Task: estimate the r2SCAN result for Nb at the [1$\bar{1}$00](11$\bar{2}$3) STGB in hcp Ru (tilt axis [1$\bar{1}$00], boundary plane (11$\bar{2}$3)) (most stable solute configuration, Γ = 1/0.83 atoms/nm²).
Answer: shortest Nb-Ru distance from the solute 2.69 Å, Bader charge of the Nb solute 1.33 e and Voronoi volume of the Nb solute 15.9 Å³